tetragonal Ba$_5$Cu$_2$In (No. 140) / r2SCAN / nearest neighbours (Cu–Cu): 2.45 Å / nearest neighbours (Ba–Cu): 3.40 Å / nearest neighbours (Ba–In): 3.73 Å